| Formula | System | Method | Remark | Quadrupole coupling C_Q of ¹⁷O [MHz] |
|---|---|---|---|---|
| In-Ga-Zn oxide (amorphous, 1:4:1 metal atomic ratio) | O atom (bonded to 1 In, 2 Ga and 1 Zn; 2.57 Å from the defect) at an O vacancy holding one H (charge -1; as H on metal; the missing O was bonded to 2 Ga; nearest metals Ga at 1.9 Å, Ga at 2.3 Å, Zn at 2.6 Å, Ga at 2.9 Å and Zn at 3.0 Å) | LAK on r2SCAN geometries | such values missed their lab check; a learned potential made the glass; metals trap two of the electrons, and in HSE06 such forms are almost never as stable as charge +1 | -2.80 |
| amorphous InGaZnO4 generated with a cooling rate of 270 K/ps | O atom (bonded to 2 In and 2 Zn; 3.87 Å from the defect) at two interstitial H from a split H2 (charge 0; as one H on metal and a hydroxyl; the metals nearest to either H are Zn at 1.7 Å, In at 2.1 Å, Zn at 2.5 Å, Zn at 2.5 Å and In at 2.7 Å) | HSE06 on r2SCAN geometries | such values missed their lab check; a learned potential made the glass | 3.44 |
| amorphous indium gallium oxide with an atomic In:Ga ratio of 1:1 | O atom (bonded to 3 In; 3.00 Å from the defect) at an O vacancy holding one H (charge -1; as H on metal; the missing O was bonded to 2 In and 2 Ga; nearest metals Ga at 2.3 Å, In at 2.3 Å, Ga at 2.5 Å, In at 2.7 Å and Ga at 2.8 Å) | HSE06 on r2SCAN geometries | such values missed their lab check; a learned potential made the glass; it may ionize in a larger cell; metals trap two of the electrons, and in HSE06 such forms are almost never as stable as charge +1 | 4.38 |
| amorphous indium gallium oxide with an atomic In:Ga ratio of 1:2 | O atom (bonded to 3 Ga; 3.38 Å from the defect) at an O vacancy (charge +2; the missing O was bonded to 3 Ga; nearest metals Ga at 1.8 Å, Ga at 2.1 Å, Ga at 2.8 Å, In at 3.1 Å and Ga at 3.5 Å) | LAK on r2SCAN geometries | such values missed their lab check; a learned potential made the glass | 5.81 |